DFT results

When a surface W atom (bonded to H and 10 W, and to C of the adsorbate; 0.1 Å above the adsorbate-free surface's top heavy atom; one of 2 alike) beside reacted SiH3(NiPr2) (split into C6H16NSi (on W) and H (on W)) on uncovered (110) face of tungsten (coverage 0.88 per nm²) is calculated with r2SCAN ΔSCF on r2SCAN+rVV10 geometries (remark: its lab check passed, but had no case like this; other products may be lower), the Fermi-referenced W 4f7/2 XPS binding energy calibrated to a single measured peak is 31.22 eV, the ΔE_B(W 4f7/2) relative to the substrate line is -0.17 eV, the initial-state component of the W 4f7/2 binding energy shift with respect to the substrate line is -0.08 eV and the final-state term of ΔE_B(W 4f7/2) relative to the substrate peak is -0.09 eV.